DFT results

## P occupying an interfacial Si site in the coincidence-matched Si-terminated CoSi2(111)/Ta-terminated WC-type TaN(0001) heterostructure, one impurity atom per 0.86 nm², near-coincidence match of 7:12 surface cells, in-plane rotation 10.9°, misfit accommodated by straining TaN -2.2% and -2.2%
DFT-r2SCAN results
remark: not checked against measurements; an idealized interface, with no sites tried inside the TaN; the conductor would break within itself first
E_seg^FS, substitutional solute from bulk CoSi2 to the CoSi2 fracture surface (negative = bound): -0.87 eV

## Cl substituting for Co at the coincidence interface of Si-terminated CoSi2(111) with N-terminated wurtzite AlN(000-1), one solute atom per 1.10 nm², matched at 9:13 surface cells, rotated by 13.9°, AlN strained by 0.7% and 0.7%
DFT-r2SCAN results
remark: not checked against measurements; an idealized interface, with no sites tried inside the AlN; the conductor would break within itself first
E_seg^FS, substitutional solute from bulk CoSi2 to the CoSi2 fracture surface (negative = bound): -4.14 eV

## B_Si at the CoSi2(111)/3C-SiC(111) coincidence interface with Si termination on both sides, one impurity atom per 1.10 nm², near-coincidence match of 9:13 surface cells, in-plane rotation 13.9°, misfit accommodated by straining SiC 1.5% and 1.5%
DFT-r2SCAN results
remark: not checked against measurements; an idealized interface, with no sites tried inside the SiC; includes a transfer of charge that parted faces wouldn't have
E_seg^surf for solute left on SiC after separation (reference: substitutional site in bulk CoSi2, negative if bound): -0.18 eV

## C on an interfacial Si site (coincidence interface, Si-terminated CoSi2(111) / Ti(0001)), one impurity atom per 0.86 nm², near-coincidence match of 7:12 surface cells, in-plane rotation 10.9°, misfit accommodated by straining the titanium -2.2% and -2.2%
DFT-r2SCAN results
remark: not checked against measurements; an idealized interface, with no sites tried inside the Ti; the partner has distorted; the fracture surfaces are metastable; the host has moments that may be an artifact; the interface was relaxed in a higher electronic state; a lower, rearranged form isn't counted; the conductor would break within itself first
E_seg^FS, substitutional solute from bulk CoSi2 to the CoSi2 fracture surface (negative = bound): -0.86 eV